1. 4H-SiC (P63mc), B on Si's site next to a vacancy of C, in its lowest form at each charge: HSE06 (remark: not checked against measurements) charge-state -1 relaxation volume, Fermi level pinned to the valence band edge -6.7 Å³, relaxation volume ΔV_rel of the -1 charge state, Fermi energy at the conduction band edge -7.0 Å³, formation energy shift per percent of tensile biaxial (001) strain, q = -1, at EF = EV 320 meV/%, minimum ∂E_form/∂ε over orientations, uniaxial tension along [100] with lateral relaxation, charge state -1, Fermi level at Ev 39 meV/%, max ∂E_form/∂ε for [100] uniaxial stress, tension positive, maximum taken over orientations, charge state q = -1, εF = VBM 251 meV/%
2. alpha-quartz SiO2 (P3221), interstitial H next to interstitial O, in its lowest form at each charge: HSEsol (remark: not checked against measurements) charge-state -1 relaxation volume, Fermi level pinned to the valence band edge 22.5 Å³, relaxation volume ΔV_rel of the -1 charge state, Fermi energy at the conduction band edge 5.9 Å³, formation energy shift per percent of tensile biaxial (001) strain, q = -1, at EF = EV -75 meV/%, minimum ∂E_form/∂ε over orientations, uniaxial tension along [100] with lateral relaxation, charge state -1, Fermi level at Ev -47 meV/%, max ∂E_form/∂ε for [100] uniaxial stress, tension positive, maximum taken over orientations, charge state q = -1, εF = VBM -6 meV/%
3. α-GaN, vacancy–P complex (V_N–P_N), in the lowest form on its migration path: r2SCAN (remark: a rival form or path lies close; a doubtful electronic state; not checked against measurements) charge-state +1 relaxation volume, Fermi level pinned to the valence band edge 13.0 Å³, relaxation volume ΔV_rel of the +1 charge state, Fermi energy at the conduction band edge 18.8 Å³
4. MoSi2 (I4/mmm), off-center H on Mo's site: r2SCAN defect relaxation volume (225-site supercell) 0.0 Å³, shortest defect–Si distance 1.54 angstrom, off-centre displacement of the H defect atom from its site 1.25 angstrom, net atomic charge of the H defect atom from Bader analysis -0.68 e
5. c-Si, B–vacancy pair (V_Si–B_Si), in the lowest form on its migration path: HSE06 (remark: a rival form or path lies close; the same calculation in r2SCAN missed its lab check) defect relaxation volume for q = 0 -22.7 Å³
6. cubic In2O3, Cr incorporated on the In sublattice (Cr_In), in its lowest form at each charge: HSE06 (remark: not checked against measurements) defect relaxation volume for q = 0 -8.5 Å³
7. monoclinic HfO2 (P21/c), vacancy of O, in its lowest form at each charge: DD-r2SCAN (remark: not checked against measurements) charge-state +2 relaxation volume, Fermi level pinned to the valence band edge -0.5 Å³, relaxation volume ΔV_rel of the +2 charge state, Fermi energy at the conduction band edge 2.0 Å³, formation energy shift per percent of tensile biaxial (001) strain, q = +2, at EF = EV 35 meV/%, linear coefficient of E_f(ε) for uniaxial stress in the [100] direction, ε > 0 in tension, charge state +2, εF at the VBM 52 meV/%
8. NiSi2 (Fm-3m), off-center H on Si's site: r2SCAN (remark: the real crystal may never be dilute in its defects) defect relaxation volume (192-site supercell) -6.4 Å³, shortest defect–Ni distance 1.57 angstrom, off-centre displacement of the H defect atom from its site 1.10 angstrom, net atomic charge of the H defect atom from Bader analysis -0.41 e
9. B4 ZnO, Li–F complex (Li_Zn–F_O), in its lowest form at each charge: HSE06 (remark: not checked against measurements) defect relaxation volume for q = 0 0.4 Å³, formation energy sensitivity to equibiaxial tensile strain in the (001) plane for the defect with charge 0, ∂E_form/∂ε -13 meV/%, lowest slope of formation energy vs. tensile strain among defect orientations, uniaxial stress along [100], charge 0 -6 meV/%, maximum ∂E_form/∂ε over orientations, uniaxial tension along [100] with lateral relaxation, charge state 0 1 meV/%
10. MgO (Fm-3m), Nb on Mg's site, in its lowest form at each charge: r2SCAN (remark: not checked against measurements) charge-state +1 relaxation volume, Fermi level pinned to the valence band edge 7.1 Å³, relaxation volume ΔV_rel of the +1 charge state, Fermi energy at the conduction band edge 16.9 Å³
11. InGaZnO4 (P2/m), N on O's site next to a vacancy of In, with its cations ordered, in its lowest form at each charge: r2SCAN (remark: not checked against measurements) charge-state +1 relaxation volume, Fermi level pinned to the valence band edge 5.4 Å³, relaxation volume ΔV_rel of the +1 charge state, Fermi energy at the conduction band edge 8.6 Å³
12. wurtzite AlN (P63mc), As incorporated on the N sublattice (As_N), in its lowest form at each charge: r2SCAN (remark: not checked against measurements) defect relaxation volume for q = 0 17.8 Å³, formation energy sensitivity to equibiaxial tensile strain in the (001) plane for the defect with charge 0, ∂E_form/∂ε -354 meV/%, slope of defect formation energy vs. axial tensile strain, uniaxial stress in the [100] direction, q = 0 -126 meV/%
13. β-Ga2O3 (C2/m), Mg incorporated on the Ga sublattice (Mg_Ga), in its lowest form at each charge: DD-r2SCAN (remark: not checked against measurements) charge-state +1 relaxation volume, Fermi level pinned to the valence band edge 5.7 Å³, relaxation volume ΔV_rel of the +1 charge state, Fermi energy at the conduction band edge 12.8 Å³
14. theta-Al2O3, Mg incorporated on the Al sublattice (Mg_Al), in its lowest form at each charge: r2SCAN (remark: not checked against measurements) charge-state -1 relaxation volume, Fermi level pinned to the valence band edge 5.3 Å³, relaxation volume ΔV_rel of the -1 charge state, Fermi energy at the conduction band edge -1.9 Å³, formation energy shift per percent of tensile biaxial (001) strain, q = -1, at EF = EV -114 meV/%, linear coefficient of E_f(ε) for uniaxial stress in the [100] direction, ε > 0 in tension, charge state -1, εF at the VBM -22 meV/%
15. C (Fd-3m), Ti on C's site at the intrinsic stacking fault on (111), charge 0: r2SCAN (VASP) V_rel (far from the fault) 12.2 Å³
16. rutile SnO2 (P42/mnm), C incorporated on the O sublattice (C_O), in its lowest form at each charge: DD-r2SCAN (remark: not checked against measurements) charge-state +2 relaxation volume, Fermi level pinned to the valence band edge 5.5 Å³, relaxation volume ΔV_rel of the +2 charge state, Fermi energy at the conduction band edge 22.7 Å³, formation energy shift per percent of tensile biaxial (001) strain, q = +2, at EF = EV 24 meV/%, minimum ∂E_form/∂ε over orientations, uniaxial tension along [100] with lateral relaxation, charge state +2, Fermi level at Ev -32 meV/%, max ∂E_form/∂ε for [100] uniaxial stress, tension positive, maximum taken over orientations, charge state q = +2, εF = VBM 41 meV/%
17. β-Si3N4 (P63/m), interstitial S atom (S_i), in the lowest form on its migration path: PBEsol (remark: a rival form or path lies close; not checked against measurements) charge-state -2 relaxation volume, Fermi level pinned to the valence band edge 2.4 Å³, relaxation volume ΔV_rel of the -2 charge state, Fermi energy at the conduction band edge -1.9 Å³
18. WSi2 (I4/mmm), Co incorporated on the W sublattice (Co_W): r2SCAN (remark: it's magnetic in only some functionals) defect relaxation volume (225-site supercell) -2.9 Å³, shortest defect–Si distance 2.59 angstrom, net atomic charge of the Co defect atom from Bader analysis 0.02 e, local magnetic moment of the Co defect atom, positive when parallel to the cell's total moment 1.37 μ_B
19. rock salt TaC (Fm-3m), Cr incorporated on the Ta sublattice (Cr_Ta): r2SCAN (remark: not checked against measurements) relaxation volume -2.6 Å³, on-site magnetic moment of the solute 2.4 μ_B, ΔM_tot (defective minus pristine cell) 2.1 μ_B, strain derivative of the formation energy under tensile biaxial strain in the (001) plane 89 meV/%, strain coefficient of the formation energy for uniaxial stress along [100], tension positive 38 meV/%
20. α-Co, Ti–vacancy pair (V_Co–Ti_Co), in the lowest form on its migration path: RPBE (remark: a rival form or path lies close; this method missed its lab check) relaxation volume 0.3 Å³
21. C54 TiSi2 (Fddd), Re on Ti's site: PBEsol (remark: not checked against measurements) relaxation volume -5.2 Å³, strain derivative of the formation energy under tensile biaxial strain in the (001) plane 82 meV/%, strain coefficient of the formation energy for uniaxial stress along [100], tension positive 38 meV/%
22. Cu (Fm-3m), vanadium (V, which isn't a vacancy) on Cu's site next to a vacancy of Cu, in the lowest form on its migration path: PBEsol (remark: this method missed its lab check) relaxation volume -1.2 Å³
23. hexagonal La2O3 (P-3m1), H–vacancy complex (H_i–V_La), in its lowest form at each charge: r2SCAN (remark: not checked against measurements) charge-state -2 relaxation volume, Fermi level pinned to the valence band edge 5.1 Å³, relaxation volume ΔV_rel of the -2 charge state, Fermi energy at the conduction band edge 4.5 Å³, formation energy shift per percent of tensile biaxial (001) strain, q = -2, at EF = EV -110 meV/%, minimum ∂E_form/∂ε over orientations, uniaxial tension along [100] with lateral relaxation, charge state -2, Fermi level at Ev -26 meV/%, max ∂E_form/∂ε for [100] uniaxial stress, tension positive, maximum taken over orientations, charge state q = -2, εF = VBM -11 meV/%
24. cubic GaP, phosphorus–gallium divacancy (V_P–V_Ga), in its lowest form at each charge: HSE06 (remark: not checked against measurements) charge-state -2 relaxation volume, Fermi level pinned to the valence band edge -21.4 Å³, relaxation volume ΔV_rel of the -2 charge state, Fermi energy at the conduction band edge -14.9 Å³, min. slope of formation energy vs. (001) biaxial tensile strain across orientational variants of the defect, q = -2, EF = VBM 103 meV/%, upper bound over defect orientations of the formation energy change per unit tensile biaxial strain in the (001) plane, charge -2, Fermi level at VBM 194 meV/%, minimum ∂E_form/∂ε over orientations, uniaxial tension along [110] with lateral relaxation, charge state -2, Fermi level at Ev 46 meV/%, max ∂E_form/∂ε for [110] uniaxial stress, tension positive, maximum taken over orientations, charge state q = -2, εF = VBM 143 meV/%